Simulation summary

crystal, case, theory, remark, result
host Hf-O bond close to the interface of an amorphous HfO2 film on amorphous InGa3Zn2O8, "3.0 Å into the amorphous HfO2 from interface 1, total charge 0, reaction: Hf-O + H2O → Hf-OH + H-O", r2SCAN+rVV10, one path at one site in one model; a route with other bond changes is lower; may include a change elsewhere in the stack; not checked against measurements, transition-state energy relative to the isolated neutral site and gas-phase H2O 0.90 eV
a regular In-O bond near the interface of amorphous SiO2 on amorphous InGaZnO4 (model 2), "0.2 Å into the amorphous SiO2 from interface 2, total charge 0, reaction: In-O + H2O → In-OH + H-O", HSE06, one path at one site in one model; the bonds that change differ from those named; not checked against measurements, transition-state energy relative to the isolated neutral site and gas-phase H2O 0.95 eV; final-state energy relative to the isolated neutral site and gas-phase H2O 0.45 eV
host Al-O bond close to the interface of an amorphous Al2O3 film on amorphous InGaZn4O7, "2.9 Å into the amorphous Al2O3 from interface 1, total charge 0, reaction: Al-O + H2O → Al-OH + H-O", HISS, "one path at one site in one model; the bonds that change differ from those named; more than one step, with one saddle converged; not checked against measurements", transition-state energy relative to the isolated neutral site and gas-phase H2O 1.62 eV
an O vacancy near the interface of GeO2 on Ge(001), "0.6 Å into the amorphous GeO2 from interface 1, total charge 0, reaction: Ge-Ge + H2O → Ge-OH + H-Ge", r²SCAN, one path at one site in one model; an end point may not be fully relaxed; may include a change elsewhere in the stack; not checked against measurements, transition-state energy relative to the isolated neutral site and gas-phase H2O 0.47 eV; final-state energy relative to the isolated neutral site and gas-phase H2O -0.54 eV
interface-adjacent O vacancy in the SiO2/4H-SiC(11-20) heterostructure, "0.0 Å into the amorphous SiO2 from interface 1, total charge 0, reaction: Si-Si + H2O → Si-OH + H-Si", HISS, one path at one site in one model; an end point may not be fully relaxed; may include a change elsewhere in the stack; not checked against measurements, transition-state energy relative to the isolated neutral site and gas-phase H2O 1.79 eV; final-state energy relative to the isolated neutral site and gas-phase H2O -0.04 eV
a regular Zr-O bond near the interface of amorphous ZrO2 on amorphous SiO2, "2.1 Å into the amorphous ZrO2 from interface 1, total charge 0, reaction: Zr-O + H2O → Zr-OH + H-O", HISS, "one path at one site in one model; the bonds that change differ from those named; an end point may not be fully relaxed; may include a change elsewhere in the stack; more than one step, with one saddle converged; not checked against measurements", transition-state energy relative to the isolated neutral site and gas-phase H2O 1.70 eV
host Zn-O bond close to the interface of an amorphous Al2O3 film on amorphous InGa3Zn2O8, "0.5 Å into the amorphous InGa3Zn2O8 from interface 2, total charge 0, reaction: among the atoms of Zn-O + H2O, a step that breaks O-Al, Al-O and O-H and forms In-O, O-Al and O-H", HSE06, one path at one site in one model; a more direct path may be much lower; not checked against measurements, transition-state energy relative to the isolated neutral site and gas-phase H2O 0.88 eV
a regular In-O bond near the interface of amorphous HfO2 on amorphous InGaZn4O7, "0.7 Å into the amorphous InGaZn4O7 from interface 2, total charge 0, reaction: among the atoms of In-O + H2O, a step that breaks Zn-O, O-Hf, Hf-O, Hf-O and O-H and forms In-O, Zn-O, Hf-O and O-H", HSE06, one path at one site in one model; a more direct path may be much lower; not checked against measurements, transition-state energy relative to the isolated neutral site and gas-phase H2O 0.36 eV
Si4O5N2/Si(001) interface with a nearby oxygen vacancy, "1.9 Å into the amorphous Si4O5N2 from interface 1, total charge 0, reaction: among the atoms of Si-Si + H2O, a step that breaks Si-Si and O-H and forms Si-H and Si-H", HISS, one path at one site in one model; a more direct path may be much lower; not checked against measurements, transition-state energy relative to the isolated neutral site and gas-phase H2O 1.84 eV
O vacancy in the near-interface region of amorphous SiO2 on a single MoS2 layer, "2.5 Å into the amorphous SiO2 from interface 1, total charge 0, reaction: Si-Si + H2O → Si-OH + H-Si", HSE06+D3(BJ), one path at one site in one model; not checked against measurements, transition-state energy relative to the isolated neutral site and gas-phase H2O 0.51 eV; final-state energy relative to the isolated neutral site and gas-phase H2O -2.80 eV